{"compound": "beta-Ga₂O₃", "space_group": "C2/m, #12", "system": "P replacing O, on the O site with 3 Ga neighbours at a mean 1.87 Å, net spin 1 μB at charge +2 and 0 μB at charge +1, in a metastable form at charge +2", "method": "HISS", "remark": "one charge is never the lowest (negative U); the host also self-traps holes; such values missed their lab check", "vertical emission energy if radiative (hole capture at charge +1) [eV]": 0.41, "vertical photoionization energy (hole release from charge +2) [eV]": 2.90}
{"compound": "A-type La₂O₃", "system": "C replacing La, net spin 1 μB at charge +2 and 0 μB at charge +1", "method": "r²SCAN", "remark": "the same atoms are lower as another defect; such energies were too low in their lab check", "vertical emission energy if radiative (electron capture at charge +2) [eV]": 2.98}
{"compound": "Si-I", "system": "B–Au defect pair (B_Si–Au_Si), net spin 2 μB at charge 0 and 3 μB at charge -1", "method": "HISS", "remark": "the spin is unsure; the pair isn't bound at some charges; such values missed their lab check", "vertical emission energy if radiative (electron capture at charge 0) [eV]": 0.65, "vertical photoionization energy (electron release from charge -1) [eV]": 0.87, "vertical emission energy if radiative (hole capture at charge -1) [eV]": 0.55, "vertical photoionization energy (hole release from charge 0) [eV]": 0.77}
{"compound": "monoclinic HfO2", "space_group": "P21/c", "system": "Sn on Hf's site next to Ta on Hf's site, net spin 0 μB at charge +1 and 1 μB at charge 0, in a metastable form at charge 0", "method": "DD-r²SCAN", "remark": "one charge is never the lowest (negative U); the host also self-traps holes; such values missed their lab check", "vertical emission energy if radiative (hole capture at charge 0) [eV]": 4.08, "vertical photoionization energy (hole release from charge +1) [eV]": 5.94}
{"compound": "rhombohedral LaAlO3", "space_group": "R-3c", "system": "vacancy of Al, net spin 1 μB at charge -2 and 0 μB at charge -3", "method": "HSE06", "remark": "one charge is never the lowest (negative U); such energies were too low in their lab check", "vertical emission energy if radiative (electron capture at charge -2) [eV]": 3.13, "vertical photoionization energy (electron release from charge -3) [eV]": 5.40, "vertical emission energy if radiative (hole capture at charge -3) [eV]": 0.06, "vertical photoionization energy (hole release from charge -2) [eV]": 2.33}
{"compound": "HfZrO₄", "space_group": "Pc, #7", "system": "H–Ta defect pair (Hᵢ–Ta_Hf), net spin 1 μB at charge -1 and 0 μB at charge -2, in a metastable form at charge -2", "method": "HISS", "remark": "a lower electronic state was found; the host also self-traps holes; such values missed their lab check", "vertical emission energy if radiative (hole capture at charge -2) [eV]": 4.65}
{"compound": "beta-Si3N4", "space_group": "P63/m", "system": "P on Si's site next to a vacancy of N, on the N site with 3 Si neighbours at a mean 1.74 Å, net spin 1 μB at charge -1 and 0 μB at charge -2", "method": "r²SCAN", "remark": "one charge is never the lowest (negative U); such energies were too low in their lab check", "vertical emission energy if radiative (electron capture at charge -1) [eV]": 0.08, "vertical photoionization energy (electron release from charge -2) [eV]": 2.71, "vertical emission energy if radiative (hole capture at charge -2) [eV]": 2.28, "vertical photoionization energy (hole release from charge -1) [eV]": 4.91}
{"compound": "α-Al2O3", "space_group": "R-3c", "system": "N on O's site, net spin 1 μB at charge +2 and 0 μB at charge +1", "method": "HSE06", "remark": "the spin is unsure; such energies were too low in their lab check", "vertical emission energy if radiative (electron capture at charge +2) [eV]": 5.16, "vertical photoionization energy (hole release from charge +2) [eV]": 2.95}
{"compound": "wurtzite GaN", "system": "Sc–Li defect pair (Sc_Ga–Li_Ga), net spin 2 μB at charge 0 and 1 μB at charge -1", "method": "r²SCAN", "remark": "the spin is unsure; such energies were too low in their lab check", "vertical emission energy if radiative (electron capture at charge 0) [eV]": 1.80, "vertical photoionization energy (hole release from charge 0) [eV]": 0.56}
{"compound": "zinc-blende ZnS", "space_group": "F-43m, #216", "system": "Cr replacing Zn, net spin 4 μB at charge 0 and 5 μB at charge -1", "method": "HSE06", "remark": "such energies were too low in their lab check", "vertical emission energy if radiative (electron capture at charge 0) [eV]": 0.40, "vertical photoionization energy (electron release from charge -1) [eV]": 0.97, "vertical emission energy if radiative (hole capture at charge -1) [eV]": 2.40, "vertical photoionization energy (hole release from charge 0) [eV]": 2.97}
{"compound": "3C-SiC", "system": "vanadium replacing Si, net spin 0 μB at charge +1 and 1 μB at charge 0", "method": "DD-r²SCAN", "remark": "such values missed their lab check", "vertical emission energy if radiative (electron capture at charge +1) [eV]": 0.94, "vertical photoionization energy (electron release from charge 0) [eV]": 1.65, "vertical emission energy if radiative (hole capture at charge 0) [eV]": 0.95, "vertical photoionization energy (hole release from charge +1) [eV]": 1.66}
{"compound": "zinc-blende SiGe", "space_group": "F-43m, #216", "system": "Cu replacing Si, an ordered alloy, net spin 1 μB at charge 0 and 0 μB at charge -1", "method": "HISS", "remark": "the spin is unsure; a lower electronic state was found; such values missed their lab check", "vertical emission energy if radiative (electron capture at charge 0) [eV]": 0.70, "vertical photoionization energy (electron release from charge -1) [eV]": 1.07, "vertical emission energy if radiative (hole capture at charge -1) [eV]": 0.29, "vertical photoionization energy (hole release from charge 0) [eV]": 0.65}